DFT results

crystal  symmetry  system  experimental value  theory  result
Al9 Nb3 Ti4  P4/mmm  -  -  MS2  density of states within about 0.4 eV of the Fermi energy 0.605 states/eV per atom
LaLuO₃ (lanthanum lutetium oxide)  Pnma  (100) surface, 9.0 Å film  -  DFT-PBE  average nearest-neighbor distance ⟨dNN⟩ 2.194 Å; film thickness measured between the outermost atomic centers 7.666 Å; separation of the closest pair of atoms 2.073 Å
Sb₂Se₃ (antimony selenide)  Pnma  two-dimensional (2D) nanosheet, 2 layers  bulk Sb2Se3 (orthorhombic, Pnma): band gap = 1.2 eV (0 K, approximate)  PBE+rVV10L  theoretical energy band gap 0.71 eV
In1 Sn1(010) surface  C2/m  8.5 Å film  -  DFT-PBEsol  average nearest-neighbor distance ⟨dNN⟩ 3.216 Å; film thickness measured between the outermost atomic centers 6.479 Å; separation of the closest pair of atoms 3.152 Å